Computed values

When the (001) surface plane of RuNbP (No. 62) (10.7 Å thin film) is calculated with r2SCAN+D3(BJ)-ATM, the WF is 3.95 eV.